Computed values

Co2 Mg1 S4 (Fd3̄m, cubic), (111) surface, top layer a half-occupied layer of Co, then Mg
functional: DFT (r2SCAN)
work function: 3.91 eV

S3 Ta2 (P2₁/m, monoclinic), (201̄) surface, top layer a half-occupied layer of Ta, then a half-occupied layer of S, S and 2 S
functional: DFT (r2SCAN)
work function: 3.96 eV

Au1 In1 Sr1 (Pnma, orthorhombic), (100) surface, top layer Sr, then In
functional: DFT (r2SCAN)
work function: 2.53 eV

Eu1 I6 U1 (C2/c, monoclinic), (001) surface, top layer 3 I, then EuU
functional: r2SCAN+rVV10
work function: 5.51 eV

Sn1 Ti3 (Pm3̄m, cubic), (110) surface, top layer 2 Ti, then TiSn
functional: DFT (r2SCAN)
work function: 3.45 eV

Ga1 Nb2 Rh2 Sb1 (I4̄2d, tetragonal), (001) surface, top layer 2 Rh, then Nb₂GaSb
functional: DFT (r2SCAN)
work function: 4.05 eV

Au1 Ca1 Mg1 (Pnma, orthorhombic), (001) surface, top layer Ca, then Au
functional: DFT (r2SCAN)
work function: 2.82 eV

Sb17S27 (P1), (-112) surface, ending in 2 S (out of 3 S) over S
functional: r2SCAN+rVV10
work function: 5.37 eV